Computed values

- Pt on Ta's site in amorphous Ru37Ta37N26, mean over sites: RPBE on r2SCAN geometries (remark: not checked against measurements; a learned potential made the glass; only 2 sites gave a value) formation energy of the substitutional atom, bulk Pt and Ta references 1.76 eV
- the reaction Ti(N(CH3)2)4* → Ti(CH3NCH2)(N(CH3)2)3* + H* on Si-terminated C54-TiSi2(111) precovered with 8.8 Si per nm², 1.82 nm² cell: harmonic transition-state theory on optB88-vdW//rev-vdW-DF2 (remark: the same calculation in rev-vdW-DF2 missed its lab check on clean surfaces' barriers; the search may have missed a lower arrangement of the layer; may be too fast, as any rise to the separated fragments isn't counted) 200 °C forward rate constant, log10(k/s⁻¹) 2.3, 300 °C forward rate constant, log10(k/s⁻¹) 4.2, 400 °C forward rate constant, log10(k/s⁻¹) 5.5, log10 of the reaction probability per incident gas molecule at 300 °C -1.4
- amorphous In-Ga-Zn oxide (In:Ga:Zn = 3:2:1), O atom (neighbours Ga at 1.85 Å (which has 3 O), Zn at 1.93 Å (4 O), In at 2.11 Å (5 O); 3.3 Å from the defect) at an O vacancy holding one H (charge 0; as H on metal; the missing O was bonded to 2 In, 1 Ga and 1 Zn; nearest metals Zn at 1.9 Å, Ga at 2.0 Å, In at 2.5 Å, In at 3.0 Å and In at 3.6 Å): HSE06 on r2SCAN geometries (remark: not checked against measurements; a learned potential made the glass; it may ionize in a larger cell; this form is never the stable one in HSE06) ¹⁷O Fermi contact term -113 MHz, smallest-magnitude principal component of the oxygen-17 hyperfine interaction -102 MHz, ¹⁷O hyperfine coupling A_yy (intermediate-magnitude principal value) -103 MHz, oxygen-17 principal hyperfine parameter A of largest magnitude -133 MHz
- reactant complex of the gas-phase abstraction Mo((CH3)3CN)2Cl2 + H → Mo(CH3C(CH2)(CH3)N)((CH3)3CN)Cl2 + H2, doublet: PBE0-D3(BJ)//ωB97X-D3(BJ) (remark: not checked against measurements) relative enthalpy ΔH at 298 K (isolated reactants taken as zero) -2.5 kJ mol⁻¹
- amorphous oxide with a metal composition of In:Ga:Zn = 1:2:1, O atom (bonded to 2 In and 1 Ga at 1.84 to 2.32 Å), defect-free, quenched sample 6: HSE06 on r2SCAN geometries (remark: such values missed their lab check; a learned potential made the glass) electric quadrupole coupling constant C_Q of the O-17 nucleus 5.37 MHz
- C (Fd3̄m), substitutional As impurity paired with a lattice vacancy, net spin 1 μB at charge 0 and 0 μB at charge -1: DD-r2SCAN total mass-weighted distortion ΔQ (0/-1) 0.26 amu^½ Å, maximum atomic displacement between charge states 0 and -1 0.04 Å
- single Ag adatom at a close-packed step on vicinal Ir(100): transition-state theory on PBEsol with r2SCAN+rVV10's prefactor (remark: the same calculation in r2SCAN+rVV10 missed its lab check on barriers) k_edge per path for hopping along the step foot (T = 25 °C) 2e+06 s⁻¹, k_edge per path for hopping along the step foot (T = 100 °C) 3.4e+07 s⁻¹, k_edge per path for hopping along the step foot (T = 250 °C) 8.8e+08 s⁻¹, k_edge per path for hopping along the step foot (T = 400 °C) 5.4e+09 s⁻¹
- a Si vacancy with added 2 H near the interface of pseudomorphic Si0.5Ge0.5 on Si(001), 3.4 Å into the Si from interface 1: HSE (remark: one site in one model; shallow levels aren't counted) equilibrium charge state with E_F = E_VBM of Si₀.₅Ge₀.₅ 0.00 e, most stable defect charge when the Fermi energy is at the bottom of the Si₀.₅Ge₀.₅ conduction band -1 e